Computed values

Task: estimate the HSE result for an O atom (bonded to 3 Al at 1.75 to 1.84 Å; 1.7 Å from the defect's centre; 2.2 Å into the amorphous Al2O3 from the interface) at an O vacancy (charge +2; 1.7 Å into the amorphous Al2O3 from the interface) in a stack of Al$_2$O$_3$/cation-terminated In$_{0.5}$Ga$_{0.5}$As(001) (remark: one small model of the interface; the alloy is an ordered stand-in).
Answer: net charge on O from ground-state IAO population analysis -0.89 e

Task: estimate the HSE result for an O atom (bonded to 4 Hf at 2.06 to 2.51 Å; 2.6 Å from the defect's centre; 4.3 Å into the amorphous HfO2 from the interface) at an O vacancy (charge -2; spin moment 2 μB; 5.1 Å into the amorphous HfO2 from the interface) in a stack of amorphous HfO$_2$ film on amorphous Al$_2$O$_3$ (remark: one small model of the interface; includes a wider rearrangement of the stack).
Answer: net charge on O from ground-state IAO population analysis -0.77 e